DFT results

r2SCAN+rVV10 gives Be3Ta2Zn (R-3m, #166) a net magnetic moment of 0.0 μB per atom.
r²SCAN predicts that a (1 1 0)-oriented surface of AsCdPSi (I212121, #24) has a surface energy of 0.7 J/m².